DFT results

compound & space group & case & method & remark & conduction band minimum below the vacuum level [eV] \\
\hline
MnTeMoO6 & - & S-for-O substitution (S_O) (3-fold site) in a sheet, 1/24 substitution & optPBE-vdW & not the ground state; doubtful & 5.04 \\
orthorhombic GeSi2 & Pmna & (001) facet, hydrogen-terminated film, 8.3 Å thick & N12 & - & 3.29 \\
monoclinic Bi3AsS3 & P2_1/m & (010) facet, 6.2-Å-thick slab & HISS & - & 4.62 \\
monoclinic LaCoC2 & Cc & (010) facet, 13.5-Å-thick slab & HLE17 & - & 3.12 \\
KLiS & - & thin film exposing the (100) face, ~13 Å thick, outermost K replaced by Na & r2SCAN meta-GGA & - & 1.64 \\
SrCO3 & Ama2 & (110) surface, 5.4 Å film & HSE06 hybrid DFT & - & 1.84 \\
monoclinic Na2Li2NpO5 & Cm & (010) facet, 6.7-Å-thick slab & DFT (PBEsol) & - & 2.44 \\
chalcopyrite InGaAs2 & - & (110) facet, 12.5-Å-thick slab & HSEsol & - & 3.95 \\
AgBSe2 & - & thin film exposing the (110) face, with a thickness of about 8 Å, orientation given in the ordered crystal's own axes & sX-LDA & - & 3.84 \\
rhombohedral H3OBr & R3m & freestanding sheet, 2L & HSEsol & doubtful & 2.74 \\
triclinic K2MnHgCl6 & P-1 & (110) facet, 14.4-Å-thick slab & r2SCAN meta-GGA & not the ground state & 4.08 \\
α-sodium alanate & - & (101) facet, 4.5-Å-thick slab & WC & - & 1.48 \\
triclinic MnAs2F12 & P-1 & freestanding sheet, thickness 1 layer & HSEsol & - & 4.93 \\
trigonal AlPSiS & P3m1 & freestanding sheet, 2L & HLE16 & doubtful & 5.96 \\
tetragonal PH4I & P4/nmm & freestanding sheet, thickness 1 layer & TASK & - & 1.20 \\
monoclinic NaO2Br & P2_1/c & (010) facet, 17.0-Å-thick slab & HISS & - & 1.58 \\
monoclinic Cs2ZrCl4Br2 & C2/m & (001) facet, 12.2-Å-thick slab & HSE06 hybrid DFT & - & 2.75 \\
K2NiF4-type dicalcium silicate & I4/mmm & (001) facet, 5.8-Å-thick slab & r2SCAN meta-GGA & - & 0.70 \\
orthorhombic PdGeS3 & Cmc2_1 & freestanding sheet, 2L & HLE16 & - & 6.40 \\
monoclinic InGa5Te4S2 & Cm & freestanding sheet, 3L & PBEsol+D3(BJ) & doubtful & 4.05 \\
BiTe2 & C2/m & sheet, 2 layers & HSE06+D3(BJ) & - & 3.75 \\
orthorhombic YFBr2 & Immm & freestanding sheet, thickness 1 layer & rev-vdW-DF2 & - & 3.95 \\
tetragonal TlHF2 & I4/mcm & (100) facet, 8.8-Å-thick slab & DFT (PBEsol) & - & 3.32 \\
CuInTe2 & Pmn21 & (100) surface, 8.8 Å film & DFT (PBEsol) & - & 4.15 \\
trigonal MgPb2Se3 & P-3m1 & (10-10) facet, 3.6-Å-thick slab & HSE12 & - & 3.44 \\
CoO8Cl2 & - & Se substituting for Cl in a sheet, 1 in 6 & HSE06 hybrid DFT & doubtful & 7.70 \\
PbZnSeTe & P3m1 & sheet, 3 layers & rVV10 & doubtful & 4.75 \\
monoclinic CdSbO2Cl & P2_1/m & (110) facet, 13.2-Å-thick slab & HSE06 hybrid DFT & - & 3.41 \\
monoclinic BiAs3S6 & P2_1/m & freestanding sheet, 2L & optB86b-vdW & - & 4.54 \\
CdHgS2 & P-4m2 & (100) surface, 10.4 Å film & HISS & - & 4.41 \\
trigonal CsNaPH & P3m1 & (11-20) facet, 5.1-Å-thick slab & rMS-RPBEl & - & 1.10 \\
orthorhombic La2STe2 & Cmc2_1 & (100) facet, 9.0-Å-thick slab & vdW-DF3-opt1 & - & 3.46 \\